When the reaction NH2* + H* → NH3(g) (recombinative desorption) at two neighbouring top atoms (Ga-NH2 and Ga-H) on otherwise H-covered GaN(0001), with one In atom in the nearest like top site that isn't bonded to the site (H on three top atoms in four, 1.05 nm² cell) is calculated with ωB97M-V//r2SCAN+rVV10 (remark: r2SCAN+rVV10 missed its lab check on barriers), the Ea is 1.63 eV, the barrier for the back reaction of the adsorbed products is 0.63 eV and the overall kinetic barrier for reaction and desorption (largest cumulative climb between any state and a later one) is 2.84 eV.
We ran ωB97M-V//r2SCAN+rVV10 on the reaction Si(nBu)(OH)3 → Si(nBu)(OH)2* + OH* (Si(nBu)(OH)3 = butyltrihydroxysilane) on amorphous HfO2 with 6.7 OH per nm² (1.19 nm² cell) (remark: r2SCAN+rVV10 missed its lab check on barriers; one patch of a glass that a learned potential made; other bonds change too) and found that its reaction barrier from the adsorbed state is 0.77 eV and its TS energy relative to separated reactants is -1.20 eV.
When the reaction O-H* + Mo(cht)(CO)3 → O-Mo(CO)3(cht·H)* (Mo(cht)(CO)3 = tricarbonyl(cycloheptatriene)molybdenum) on Cu2O(100) slab with 5.6 bridge-bonded OH per nm² (native Cu oxide model) (simulation cell cross-section 1.43 nm²) is calculated with r2SCAN+rVV10 (remark: this method missed its lab check on barriers; a higher saddle may lie on the way), the reaction barrier from the adsorbed state is 0.65 eV and the TS energy relative to separated reactants is -0.33 eV.
We ran rev-vdW-DF2//r2SCAN+rVV10 on the reaction O-H* + Ge2H6 → O-GeH3* + GeH4 on amorphous Si2N2O with 1.7 NH2, 3.4 OH and 3.4 NH per nm² (1.18 nm² cell) (remark: r2SCAN+rVV10 missed its lab check on barriers; a lower path may exist; its edge-sharing tetrahedra may be unusually reactive; one patch of a glass that a learned potential made; the saddle may be that of another motion; the slab has a lower form) and found that its reaction barrier from the adsorbed state is 1.66 eV and its TS energy relative to separated reactants is 1.25 eV.
When the etch step (*Si)SiHCl2 + HF(g) + H2O(g) → *SiH + H2O(g) + SiHCl2F(g) (HF breaking the last Si-Si back bond, with H2O as the proton's relay) on H-terminated Si(111) (one H per surface Si atom) (supercell cross-section 1.15 nm²) is calculated with HSE06-D3(BJ)//r2SCAN+rVV10 with a CCSD(T) cluster correction (remark: r2SCAN+rVV10 missed its lab check on barriers; a lower path may exist), the activation energy Ea with respect to the adsorbed reactant state is 2.35 eV, the barrier height relative to the separated reactants is 1.68 eV and the transition-state energy relative to the adsorbed products is 3.17 eV.
When the reaction OH* + PhSH → SPh* + H2O (PhSH = benzenethiol) on amorphous SiO2 with 4.1 OH/nm² (simulation cell cross-section 1.45 nm²) is calculated with ωB97M-V//r2SCAN+rVV10 (remark: r2SCAN+rVV10 missed its lab check on barriers; one patch of a glass that a learned potential made; the slab has a lower form), the reaction barrier from the adsorbed state is 1.96 eV and the TS energy relative to separated reactants is 0.98 eV.
We ran RPBE//r2SCAN+rVV10 on the reaction O-H* + ZrCl4 → O-ZrCl3* + HCl (first ligand exchange) on α-Al2O3(0001), hydroxylated, 15.3 bridging OH groups/nm² (periodic surface cell, 1.37 nm²) (remark: r2SCAN+rVV10 missed its lab check on barriers) and found that its energy barrier measured from the adsorbed state is 1.06 eV and its transition state energy with respect to the isolated reactants is 0.43 eV.
We ran r2SCAN+rVV10 on the reaction O-H* + HfCp2Cl2 → O-Hf(C5H5)2Cl* + HCl (HfCp2Cl2 = dichlorobis(cyclopentadienyl)hafnium) on amorphous MoO3 with 4.1 OH per nm² (a model of molybdenum's native oxide) (1.46 nm² cell) (remark: this method missed its lab check on barriers; from a constrained structure, not a true saddle; one patch of a glass that a learned potential made) and found that its reaction barrier from the adsorbed state is 0.02 eV and its TS energy relative to separated reactants is -1.01 eV.
We ran optB88-vdW//r2SCAN+rVV10 on the reaction nPrCOOH → C4H7O2* + H* (by C-H scission; nPrCOOH = butanoic acid) on clean Ru(0001) (simulation cell cross-section 1.01 nm²) (remark: r2SCAN+rVV10 missed its lab check on barriers) and found that its reaction barrier from the adsorbed state is 0.54 eV and its TS energy relative to separated reactants is -0.57 eV.
When the reaction Ru(chd)(CO)3 → Ru(chd)(CO)2* + CO (Ru(chd)(CO)3 = tricarbonyl(1,3-cyclohexadiene)ruthenium) on AlN(0001), with NH2 on three in four of the top Al atoms and NH3 on the rest (1.00 nm² cell) is calculated with optB88-vdW//r2SCAN+rVV10 (remark: r2SCAN+rVV10 missed its lab check on barriers; the polar slab has an unscreened field), the reaction barrier from the adsorbed state is 1.98 eV and the TS energy relative to separated reactants is 1.26 eV.
When the reaction O-H* + MoOF4 → O-MoF4(OH)* on hydroxylated m-ZrO2(-111), bridging OH coverage 4.5 nm⁻² (simulation cell cross-section 1.33 nm²) is calculated with rev-vdW-DF2//r2SCAN+rVV10 (remark: r2SCAN+rVV10 missed its lab check on barriers; includes a rearrangement of the surface; other bonds change too), the reaction barrier from the adsorbed state is 1.51 eV.
We ran optB88-vdW//r2SCAN+rVV10 on the reaction MoCl5 → MoCl4* + Cl* on model Ru native oxide: disordered RuO2 overlayer on Ru(0001), 3.8 OH per nm² (simulation cell cross-section 1.57 nm²) (remark: r2SCAN+rVV10 missed its lab check on barriers; a lower path may exist; includes a change of the surface's moments; includes a rearrangement of the surface; its electronic state is in doubt; one patch of a glass that a learned potential made; other bonds change too) and found that its reaction barrier from the adsorbed state is 0.38 eV.
When the reaction Mo(C6H6)2 → C12H11Mo* + H* (by C-H scission, on the surface's metal atoms) at a full inhibitor layer of bis(dimethylamino)dimethylsilane (bound by SiMe2(NMe2)2 → SiC4H12N* + C2H6N*; 1.1 per nm²) on bare TiN(100) surface (simulation cell cross-section 1.78 nm²) is calculated with optB88-vdW//r2SCAN+rVV10 (remark: not checked against measurements; from a constrained structure, not a true saddle; its electronic state is in doubt), the reaction barrier from the adsorbed state is 2.03 eV.
We ran r2SCAN+rVV10 on the reaction GeH4(g) + Cl* → H* + GeH3Cl(g) (exchange with a surface group; the two bonds swap partners) at a surface Ge atom next to Si on Si(001) surface with a 2×1 surface unit cell and Cl termination (periodic surface cell, 2.36 nm²) (remark: not checked against measurements) and found that its energy barrier measured from the adsorbed state is 1.40 eV, its transition state energy with respect to the isolated reactants is 1.26 eV, its barrier for the back reaction of the adsorbed products is 1.21 eV and its overall kinetic barrier for reaction and desorption (largest cumulative climb between any state and a later one) is 1.40 eV.
When the reaction SiH2I2 → SiHI2* + H* on bare Cu(111) (0.88 nm² cell) is calculated with r2SCAN+rVV10 (remark: this method missed its lab check on barriers; the adsorbed molecule has a nearly broken bond), the reaction barrier from the adsorbed state is 1.31 eV.
When the reaction C (adatom) + Si (top layer) → C (top layer) + Si (adatom) (an adatom's exchange into the top layer) on clean Si(001)-2x1 with its in-plane lattice constant changed by −3.0% (periodic surface cell, 2.22 nm²) is calculated with HSE06-D3(BJ)//r2SCAN+rVV10 (remark: not checked against measurements), the Ea is 1.09 eV and the Ea,rev is 1.70 eV.
When the reaction O-H* + Mo(NMe2)4 → O-Mo(NMe2)3* + HNMe2 (Mo(NMe2)4 = tetrakis(dimethylamido)molybdenum) on wurtzite-type CoO(0001) surface with a bridging OH coverage of 5.7 nm⁻² (model of the native oxide of Co) (simulation cell cross-section 1.40 nm²) is calculated with optB88-vdW//r2SCAN+rVV10 (remark: r2SCAN+rVV10 missed its lab check on barriers; a spin crossing wasn't calculated; an electron probably moves on adsorption; includes a rearrangement of the surface; its electronic state is in doubt; this method nearly closes the oxide's gap), the reaction barrier from the adsorbed state is 0.96 eV.
We ran rev-vdW-DF2//r2SCAN+rVV10 on the reaction CF3COOH → C2OF3* + O* + H* (in which further bonds part too) on bare W(110) (1.13 nm² cell) (remark: r2SCAN+rVV10 missed its lab check on barriers) and found that its reaction barrier from the adsorbed state is 0.61 eV and its TS energy relative to separated reactants is -1.55 eV.
We ran r2SCAN on r2SCAN+rVV10 geometries on the reaction Si-N + H2O → Si-OH + H-N of one molecule with one Si-N bond in Si-rich hydrogenated amorphous silicon nitride (a-SiN:H, 13 at.% H, Si52N56H16 supercell) (a single 1.75 Å bond taken as typical, Si under attack has 1 Si–H and 3 Si–N bonds, leaving N bridges 3 Si with angles of 108° and 125° to the attacked bond) (remark: barely checked against measurements; the glass is a bond-switching model; other bonds change too; probably about 0.2 eV too low, to judge by coupled cluster on molecules; the attacked bond doesn't fully break) and found that its activation barrier ΔE‡ referenced to the molecule's most stable precursor state at the bond is 1.87 eV.
We ran r2SCAN+rVV10 on the etch step (*N)2(*NH)Si(NH2) + HI(g) → (*N)2(*NH)SiI + NH3(g) (HI replacing NH2) on β-Si3N4(0001) surface with 6.0 NH2 and 6.0 NH groups per nm² (1.50 nm^2 surface supercell) (remark: this method missed its lab check on barriers; a higher saddle may lie on the way; the saddle covers only a later part of the step; the saddle may be that of another motion) and found that its ΔE‡ relative to the initial state is 1.94 eV and its TS energy relative to separated reactants is 0.67 eV.
We ran r2SCAN+rVV10 on the etch step CH3Cl(g) → CH3 (on 1 Si) + Cl (on 1 Si) (CH3Cl breaking its C-Cl bond) on pristine NiSi(010) (Pnma, b < a, c) (1.13 nm^2 surface supercell) (remark: not checked against measurements; a structure isn't fully relaxed; the surface is metastable, as it has a lower form) and found that its energy barrier from the adsorbed state is 0.77 eV, its TS energy relative to separated reactants is 0.18 eV, its reverse reaction barrier is 3.22 eV and its overall barrier (largest rise from any state to a later one) is 0.77 eV.
We ran PBE0-D3(BJ) on r2SCAN+rVV10 geometries on the reaction Ge-O + HF → Ge-F + H-O of one molecule with one Ge-O bond in glassy GeO2 (bond with min. ETS among those tested) (remark: barely checked against measurements; a learned potential made the glass; probably about 0.2 eV too low, to judge by coupled cluster on molecules; the attacked bond doesn't fully break) and found that its activation barrier ΔE‡ referenced to the molecule's most stable precursor state at the bond is 0.49 eV.
We ran rev-vdW-DF2//r2SCAN+rVV10 on the reaction O-H* + MoO2Cl2 → O-MoO2Cl* + HCl on amorphous Ta2O5 with 4.7 OH/nm² (simulation cell cross-section 1.27 nm²) (remark: r2SCAN+rVV10 missed its lab check on barriers; a higher saddle may lie on the way; a lower path may exist; a proton moves first, over the path's highest saddle; includes a surface proton's move; one patch of a glass that a learned potential made; other bonds change too; the slab has a lower form) and found that its reaction barrier from the adsorbed state is 0.40 eV.